First-principles data

Compound	Symmetry	Case	Functional	Remark	Result
tetragonal K2TeI4	I4/mmm, tetragonal	-	PBEsol	-	hole eff. mass (directional harmonic avg.) 2.380 m_e; G_VRH 4.88 GPa; modulus of elasticity (Hill average) 12.52 GPa; second-order elastic constant C11 26.27 GPa; second-order elastic constant C12 5.85 GPa
GaAlS3	Cc	-	LDA+SOC	-	hole eff. mass (directional harmonic avg.) 1.376 m_e
cubic PbZr3Ca4O12	Im-3m, cubic	-	r²SCAN	-	hole eff. mass (directional harmonic avg.) 1.300 m_e
monoclinic ordered Cs1.5K0.5AuP	Pm, monoclinic	-	MS1	-	hole eff. mass (directional harmonic avg.) 1.311 m_e
trigonal ordered Ba0.5Sr0.5Al1.5Ga0.5O4	P3, trigonal	-	r2SCAN+D4	doubtful	hole eff. mass (directional harmonic avg.) 2.351 m_e
MgZnO2	R3m	-2% biaxial strain in the (0001) plane	LDA	doubtful	hole eff. mass (directional harmonic avg.) 0.777 m_e
tetragonal AlIn2P2As	I-4m2, tetragonal	-	PBEsol	-	hole eff. mass (directional harmonic avg.) 0.156 m_e; G_VRH 33.33 GPa; modulus of elasticity (Hill average) 86.17 GPa; second-order elastic constant C11 122.6 GPa; second-order elastic constant C12 32.59 GPa
orthorhombic Ag3Cl2At	Imm2, orthorhombic	-	PBEsol+SOC	-	hole eff. mass (directional harmonic avg.) 0.287 m_e
monoclinic V3NbO10	Pm, monoclinic	-	r2SCAN+D3(BJ)	-	hole eff. mass (directional harmonic avg.) 2.628 m_e; maximum zone-centre vibrational frequency of the computational cell 1097 1/cm
tetragonal LiKTe	P4/nmm, tetragonal	-	TPSS	-	hole eff. mass (directional harmonic avg.) 0.672 m_e
GaGeO3	P-31m	-	PBEsol	-	hole eff. mass (directional harmonic avg.) 0.821 m_e; G_VRH 57.93 GPa; modulus of elasticity (Hill average) 150.7 GPa; second-order elastic constant C11 264.5 GPa; second-order elastic constant C12 93.58 GPa
monoclinic SnMg3SrN4	Cm, monoclinic	-	r2SCAN+rVV10	doubtful	hole eff. mass (directional harmonic avg.) 1.185 m_e
monoclinic LiH3S2	C2/m, monoclinic	-	r2SCAN+D3(BJ)	doubtful	hole eff. mass (directional harmonic avg.) 1.314 m_e
trigonal ordered Hg0.25Mg0.75S0.5Te0.5	P3m1, trigonal	-	r²SCAN	-	hole eff. mass (directional harmonic avg.) 0.298 m_e
cubic SnSrBr6	Fm-3m, cubic	-	PBEsol	doubtful	hole eff. mass (directional harmonic avg.) 1.609 m_e
trigonal Sn3HfS3Se5	P3m1, trigonal	-	LDA (VWN)	-	hole eff. mass (directional harmonic avg.) 0.555 m_e